According to r2SCAN meta-GGA, a Si dopant on a Zn site in wurtzite ZnO (charge +2, C3v symmetry, local vibrational mode: the 2nd highest of 3, mainly a stretch of O-Si) (remark: its lab check passed, but had no case like this) has a harmonic wavenumber ν̃ of 822 1/cm, a harmonic vibrational frequency with silicon-30 substituted for the defect's silicon-28 atom of 810 1/cm and a harmonic wavenumber after ¹⁶O → ¹⁸O isotopic substitution of one oxygen atom 1.67 Å from the defect's silicon of 808 1/cm. According to r2SCAN meta-GGA, a complex of N in an interstitial position and N in an interstitial position in 4H-SiC (space group P6₃mc, hexagonal) (4H polytype, charge 0, C1 symmetry, local vibrational mode: the 2nd highest of 5 found about its light atoms, shared by the defect's N and N) has a harmonic wavenumber ν̃ of 1258 1/cm and a vibrational frequency in the harmonic approximation with both defect N atoms labeled as ¹⁵N rather than ¹⁴N of 1233 1/cm. According to PBEsol at r2SCAN's lattice, a complex of a Mg dopant on a Ga site and a Sc dopant on a Ga site in wurtzite GaN (charge -1, Cs symmetry, local vibrational mode: the 3rd highest of 3, in a phonon gap) (remark: its lab check passed, but had no case like this) has a harmonic wavenumber ν̃ of 357 1/cm. At the GGA-PBEsol level, the band of the Si-H stretch of SiH bonded to three Si (2 modes per cell) at the reacting site before the step SiH2Cl2(g) → SiH2Cl* + Cl* (at two bonded surface atoms (bare Si and bare Si)) on otherwise H-passivated (110) surface of Si (1.3 nm² cell) shows an ω_harm (intensity-weighted mean) of 2082 1/cm.